Task: estimate the LDA result for KVAs in P4/nmm.
Answer: calculated E$_{gap}$ 0.00 eV